Computed values

At the MACE-MPA-0 (machine-learned potential) level, ilmenite-type LiO3Ta shows a lowest ω_opt(Γ) (< 0 if imaginary) of 105.7 cm^-1.

At the PBEsol level, orthorhombic InN3ScY (Imm2, No. 44) shows a lowest ω_opt(Γ) (< 0 if imaginary) of 119.1 cm^-1, an average ε∞ of 9.530 and a long-wavelength refractive index n∞ averaged over polarisation directions of 3.087.

According to GFN1-xTB (tight binding), hexagonal SiSn (P6_3mc, No. 186) (+2% uniaxial strain along [1-100]) has a lowest ω_opt(Γ) (< 0 if imaginary) of 25.09 cm^-1.

At the MACE-MPA-0 (machine-learned potential) level, TaSbS5 (I4mm) shows a lowest ω_opt(Γ) (< 0 if imaginary) of -75.09 cm^-1.

At the PBE+D3(BJ) level, trigonal In4S2SeTe (P3m1, No. 156) shows a lowest ω_opt(Γ) (< 0 if imaginary) of 20.34 cm^-1.

At the PET-OMat-S (machine-learned potential) level, triclinic AsIn4PSb2 (P1, No. 1) shows a lowest ω_opt(Γ) (< 0 if imaginary) of 32.23 cm^-1.

At the PBE level, Si3Sn (P-4m2) (-1.6% biaxial strain in the (001) plane) shows a lowest ω_opt(Γ) (< 0 if imaginary) of 94.57 cm^-1.

At the PW91 level, trigonal Al2NP (P3m1, No. 156) (+2.4% uniaxial strain along [1-100]) (remark: doubtful: the k-mesh, or the interpolation on it, may be too coarse) shows a lowest ω_opt(Γ) (< 0 if imaginary) of 147.1 cm^-1.